Sr2NCl in R-3m; r2SCAN; electron band mass 0.54 m0
IrCdCsCl6 in P312, lattice fixed to that of CsMgIrCl6; HLE17 (remark: doubtful); electron band mass 4.91 m0
AlGaN2 in Cm, under biaxial strain of -2.4% in the (001) plane, other dimensions fixed; PBEsol; electron band mass 0.26 m0
VYSr2O6 in P21/c, under an applied pressure of 8 GPa; PBEsol (remark: doubtful); electron band mass 0.92 m0
AgAlO2 in P63/mmc, +2.4% shear strain between [11-20] and [1-100]; r2SCAN; electron band mass 0.52 m0
PbCdRb2Te4 in P4/nbm; r2SCAN (remark: doubtful: the gap is so narrow that the bands may be inverted); electron band mass 0.44 m0
GaNaCl3Br in Cm; PBEsol; electron band mass 0.63 m0
WMoTe4 in Amm2; rev-vdW-DF2 (remark: doubtful); electron band mass 0.50 m0
Rb3NbO4 in I-42m, +4.5% biaxial strain in the (100) plane; HSE06; electron band mass 0.60 m0
BaSr3SeTe3 in Amm2; HSE06 (remark: doubtful); electron band mass 0.36 m0
SnS2O8 in C2/m; rev-vdW-DF2; electron band mass 0.80 m0
CS2 in R-3c; TASK (remark: doubtful); electron band mass 3.78 m0
GeH3Cl in Cmc21, under an applied pressure of 3 GPa; r²SCAN+D3(BJ); electron band mass 0.49 m0
Bi2Ba3As4 in C2/c; r2SCAN; electron band mass 0.67 m0
NaLiScSbS4 in P2/m; revTPSS; electron band mass 0.78 m0
Hg3PbS4 in P-43m; r2SCAN; electron band mass 0.48 m0